DFT results

| formula | case | functional | remark | wave number (harmonic) [cm⁻¹] |
|---|---|---|---|---|
| low-cristobalite SiO<sub>2</sub>(101) (single-silanol coverage: 4.9 nm⁻²) | band of the bend of OH bonded to Hf and Si (one mode per cell) at the reacting site after the step O-HfCl3* + H2O2 → O-HfCl2(OOH)* + HCl (earlier: HfCl4 binds at O-H and loses Cl as HCl), slab model with a cell area of 1.6 nm² | HSE06-D3(BJ) | such values missed their lab check in r2SCAN+rVV10; the product may have lower forms | 1172 |